r²SCAN gives Al at the Cu/TaN coincidence phase boundary, (111) plane of Cu against the N-terminated (0001) plane of WC-type TaN (substituting on the most open Cu site, one solute atom per 0.66 nm², matched at 4:3 surface cells, rotated by 30°, TaN strained by -0.6% and -0.6%) (remark: not checked against measurements; an idealized interface, with no sites tried inside the TaN) a solute segregation energy, referenced to a substitutional site in bulk Cu (negative values favour segregation) of 0.01 eV.

PBE0-D3(BJ) on r2SCAN+rVV10 geometries gives the reaction Si-C + H2 → Si-H + H-C of one molecule with one Si-C bond in a-SiOCN containing 11 at.% H (Si$_{40}$O$_{40}$N$_{18}$C$_{10}$H$_{14}$ cell) (at one 1.98 Å bond picked for a low transition state, with the attacked Si bonded to 2 O, 1 N and 1 C, and the leaving C to 2 H and 2 Si at angles of 97°, 109° and 140° to the bond) (remark: the glass is a bond-switching model) a computed E$_g$(Γ) before the molecule arrives of 6.46 eV, a computed Γ-point electronic gap of the cell in the initial state (molecule in place, not yet reacted) of 6.54 eV, a computed gamma-point energy gap of the simulation cell at the TS geometry of 6.11 eV and a computed E$_g$(Γ) of the product cell of 6.58 eV.

HSE06-D3//r2SCAN+rVV10 predicts that MeOH adsorbed on GaN(0001), with NH2 on three in four of the top Ga atoms and NH3 on the rest (coverage 0.95 per nm², intact) (remark: not checked against measurements; the slab has an unscreened polarization field) has an adsorption energy (negative if bound) of -0.41 eV.

ωB97M-V//ωB97X-D3(BJ) predicts that gaseous SiF2I2 (name: difluorodiiodosilane) has a cation relaxation energy (E$_{relaxed}$ − E$_{neutral}$ geometry) of -0.38 eV.